Computed values

Within HSE, the (100) surface of CaPbO3 in Pnma (5.9 Å film) is found to have a computed smallest direct gap of 2.351 eV.
Within vdW-DF-cx, tetragonal FeCo₃Ga₂ in P4/mmm, #123 is found to have a net moment of 0.86 μB/atom.